r2SCAN gives the (110) surface of zinc-blende BeS (F-43m) (ending in BeS over BeS, from the bulk band edges) an ionisation energy of 6.71 eV. HSE06 predicts that the (100) facet of ReBa2LiN4 (#11) (outermost layer 2 N, subsurface Ba, from the bulk band edges) has an ionisation energy of 4.92 eV. r2SCAN gives the (21-1) facet of Y15GdO24 (#5) (outermost layer 3 O, subsurface 3 O, 3 O, 3 O and GdY5, from the bulk band edges) an ionisation energy of 6.06 eV. HSE06 gives the (11-20) surface of ZnAlSbTe (R3m) (ending in ZnAlSbTe over ZnAlSbTe, from the bulk band edges) an ionisation energy of 5.34 eV. r²SCAN+U predicts that the (010) facet of CrCoY2O6 (#14) (outermost layer 2 O, subsurface Y, from the bulk band edges) has an ionisation energy of 5.62 eV. HSE06 gives the (101) facet of GaInAg2S4 (#82) (outermost layer Ag, subsurface S, from the bulk band edges) an ionisation energy of 6.28 eV. r2SCAN predicts that the (0001) facet of Nb2MgBa3O9 (#164) (outermost layer half a plane of Mg, subsurface BaO3, from the bulk band edges) has an ionisation energy of 4.11 eV. r2SCAN gives the (100) facet of ZrMg6O8 (#225) (outermost layer Mg2ZrO4, subsurface O, from the bulk band edges) an ionisation energy of 5.26 eV.